First-principles data

Ba₃Rh(CN)₃ (P6₃/m), holes
functional: HSE06 + SOC
600 K Seebeck coefficient when doped to 1e+18 carriers per cubic centimeter: 731 μV/K
600 K Seebeck coefficient when doped to 1e+19 carriers per cubic centimeter: 534 μV/K
600 K Seebeck coefficient when doped to 1e+20 carriers per cubic centimeter: 335 μV/K
600 K Seebeck coefficient when doped to 1e+21 carriers per cubic centimeter: 133 μV/K

ordered CdSe₀.₅S₀.₅ (P4̄m2), holes
functional: r2SCAN + SOC
600 K Seebeck coefficient when doped to 1e+18 carriers per cubic centimeter: 640 μV/K
600 K Seebeck coefficient when doped to 1e+19 carriers per cubic centimeter: 443 μV/K
600 K Seebeck coefficient when doped to 1e+20 carriers per cubic centimeter: 256 μV/K
600 K Seebeck coefficient when doped to 1e+21 carriers per cubic centimeter: 116 μV/K

half-Heusler ScPdSb (F4̄3m), holes
functional: HSE06 + SOC
600 K Seebeck coefficient when doped to 1e+18 carriers per cubic centimeter: 180 μV/K
600 K Seebeck coefficient when doped to 1e+19 carriers per cubic centimeter: 300 μV/K
600 K Seebeck coefficient when doped to 1e+20 carriers per cubic centimeter: 147 μV/K
600 K Seebeck coefficient when doped to 1e+21 carriers per cubic centimeter: 52 μV/K

La2O2Se (P-3m1), electrons
functional: HSE06 + SOC
600 K Seebeck coefficient when doped to 1e+18 carriers per cubic centimeter: -630 μV/K
600 K Seebeck coefficient when doped to 1e+19 carriers per cubic centimeter: -433 μV/K
600 K Seebeck coefficient when doped to 1e+20 carriers per cubic centimeter: -245 μV/K
600 K Seebeck coefficient when doped to 1e+21 carriers per cubic centimeter: -109 μV/K